Computed values

According to rSCAN, the (110) surface of zinc-blende aluminium phosphide (7.7 Å thick layer) has an ionization potential (IP) of 6.11 eV.

At the DFT (LDA) level, a sheet of Hf3ZrS8 in P-3m1 (1 layer) shows an ionization potential (IP) of 6.50 eV.

According to DFT (PBE), the (010) surface of tantalum(V) oxide in Cmmm, #65 (13.1 Å thick layer) has an ionization potential (IP) of 5.61 eV.

At the DFT (PBEsol) level, the (110) surface of YSc2N3 in I4/mmm, #139 (4.6 Å thick layer) shows an ionization potential (IP) of 2.96 eV.

In the lab, SiC (cubic, F-43m) shows an ionisation energy of 7 eV (photoemission threshold). At the DFT (LDA) level, the (100) surface of silicon carbide in C2/m, #12 (14.9 Å thick layer) shows an ionization potential (IP) of 4.39 eV.

According to DFT (PBEsol), the (10-10) surface of AlVC2 in P63mc, #186 (8.5 Å thick layer) has an ionization potential (IP) of 5.20 eV.

At the PBEsol+D3(BJ) level, the (11-20) surface of zinc silicon nitride in R3m, #160 (9.3 Å thick layer) shows an ionization potential (IP) of 5.43 eV.

According to BLYP, the (010) surface of ordered Ge0.5Si0.5P in Cm, #8 (6.9 Å thick layer) has an ionization potential (IP) of 4.72 eV.

At the HSE03 level, the (010) surface of Sc2TiSiO7 in Cm, #8 (13.0 Å thick layer) shows an ionization potential (IP) of 7.19 eV.

At the DFT (PBEsol) level, the (11-20) surface of KScO2 in R-3m, #166 (8.0 Å thick layer) shows an ionization potential (IP) of 3.69 eV.

At the HSE06@PBE level, the (11-20) surface of delafossite AgInO2 in R-3m (9.9 Å film) shows an ionization potential (IP) of 6.09 eV.

At the DFT (PBEsol) level, a (001) film of cesium chloride (~14 Å thick) shows an ionization potential (IP) of 5.82 eV.

According to WC, the (110) surface of InGa2P3 in Cmc21, #36 (11.6 Å thick layer) has an ionization potential (IP) of 5.38 eV.

According to DFT (LDA), the (110) surface of tetragonal lanthanum vanadate in I41/amd, #141 (10.5 Å thick layer) has an ionization potential (IP) of 7.41 eV.

At the DFT (PBEsol) level, the (11-20) surface of InBP2 in R3m, #160 (5.4 Å thick layer) shows an ionization potential (IP) of 4.31 eV.

At the LAK level, a sheet of TiSn4S10 in C2/m, #12 (1-layer slab) shows an ionization potential (IP) of 6.95 eV.